First-principles data

α-cristobalite SiO2(101) with 4.9 single silanols per nm², band of the O-H stretch of weakly hydrogen-bonded OH bonded to Hf and Si (mixed with the O-H stretch of hydrogen-bonded OH bonded to Si; one mode per cell) at the reacting site after the step O-HfCl3* + Me2NNH2 → O-HfCl2(NHNMe2)* + HCl (earlier: HfCl4 binds at O-H and loses Cl as HCl), 1.6 nm² cell | GGA-PBEsol (remark: not checked against measurements; the product may have lower forms) | infrared intensity (per cell, field normal to the surface): 28 km/mol
Si(100)-(2×1), with one H on each dimer atom, band of the Si-H stretch of SiH bonded to three Si (5 modes per cell) at the reacting site before the step Si-H* + Ir(acac)3 → Si-Ir(acac)2* + Hacac, 1.2 nm² cell | r2SCAN+rVV10 (remark: not checked against measurements) | infrared intensity (per cell, field normal to the surface): 89 km/mol
GaAs(110), with one OH on each top Ga and one H on each top As, band of the bend of OH bonded to Ga (the lower in wavenumber of 2 such; 2 modes per cell) at the reacting site after the step O-H* + MoO2Cl2 → O-MoO2Cl* + HCl, 1.4 nm² cell | r2SCAN+rVV10 (remark: not checked against measurements; the product may have lower forms) | infrared intensity (per cell, field normal to the surface): 53 km/mol
β-Si3N4(0001) with 6.0 OH and 6.0 NH per nm², band of the O-H stretch of hydrogen-bonded OH bonded to Si (3 modes per cell) at the reacting site before the step O-H* + HfCl4 → O-HfCl3* + HCl, 1.5 nm² cell | HSE06-D3(BJ) (remark: not checked against measurements) | infrared intensity (per cell, field normal to the surface): 12 km/mol
a-InGaZnO4 terminated by OH at an areal density of 6.9 nm⁻², band of the O-H stretch of hydrogen-bonded OH bonded to Ga and In (one mode per cell) at the reacting site before the step O-H* + AlMe3 → O-AlMe2* + CH4, 1.2 nm² cell | rev-vdW-DF2 (remark: not checked against measurements; one small patch, and a learned potential made the glass) | infrared intensity (per cell, field normal to the surface): 7.8 km/mol
H-passivated Ge(111) surface with one H bonded to each top-layer Ge, band of the symmetric C-H stretch of CH3 bonded to Si (3 modes per cell) at the reacting site after the step Ge-H* + SiMe3(NMe2) → Ge-SiMe3* + HNMe2, 1.2 nm² cell | r2SCAN+rVV10 (remark: not checked against measurements; the product may have lower forms) | infrared intensity (per cell, field normal to the surface): 9.4 km/mol
AlN(10-10), with one OH on each top Al and one H on each top N, band of the O-H stretch of weakly hydrogen-bonded OH bonded to Al (one mode per cell) at the reacting site after the step O-H* + Hf(NMe2)4 → O-Hf(NMe2)3* + HNMe2, 0.9 nm² cell | GGA-PBEsol (remark: not checked against measurements; the product may have lower forms; rough, from few k-points) | infrared intensity (per cell, summed over both in-plane directions): 180 km/mol
Si0.5Ge0.5(100), with OH on each dimer's Si and H on its Ge, on alternate sides of the row, band of the symmetric N-C stretch of CH3 bonded to N (3 modes per cell) at the reacting site after the step O-H* + Hf(NMe2)4 → O-Hf(NMe2)3* + HNMe2, 1.2 nm² cell | rev-vdW-DF2 (remark: not checked against measurements; one random arrangement of the alloy; the product may have lower forms) | infrared intensity (per cell, field normal to the surface): 140 km/mol
bare ruthenium (0001) substrate, band of the antisymmetric C-H stretch of CH3 bonded to C (6 modes per cell) at the reacting site after the step SiH3(NiPr2) → SiH3* + NiPr2*, 1.0 nm² cell | r2SCAN+rVV10 (remark: not checked against measurements; the product may have lower forms) | infrared intensity (per cell, field normal to the surface): 13 km/mol
m-HfO2(-111) surface without adsorbates, band of the antisymmetric deformation of CH3 bonded to N (8 modes per cell) at the reacting site after the step SiMe2(NMe2)2 → SiMe2(NMe2)* + NMe2*, 1.3 nm² cell | GGA-PBEsol (remark: not checked against measurements; the product may have lower forms) | infrared intensity (per cell, field normal to the surface): 16 km/mol
bare Mo(110), band of the antisymmetric C-H stretch of CH3 bonded to three Mo (the lower in wavenumber of 2 such; one mode per cell) at the reacting site after the step AlMe3 → AlMe2* + Me*, 1.1 nm² cell | r2SCAN+rVV10 (remark: not checked against measurements; the product may have lower forms) | infrared intensity (per cell, field normal to the surface): 0.0 km/mol
hydroxylated α-Al2O3(1-102) with terminal and bridging OH densities of 4.1 and 4.1 nm⁻², band of the O-H stretch of OH bonded to Al (one mode per cell) at the reacting site before the step O-H* + SiMe3(NMe2) → O-SiMe3* + HNMe2, 1.2 nm² cell | GGA-PBEsol (remark: not checked against measurements) | infrared intensity (per cell, field normal to the surface): 16 km/mol